* RuH (Fm-3m): PET-MAD-S 1.6 (machine-learned potential) E_form 0.18 eV atom⁻¹
* Ba4Mg5Y, (110)-oriented film, slab thickness of about 12 Å, surface indexed in the ordered cell: r2SCAN meta-GGA theoretical band gap Eg 0.00 eV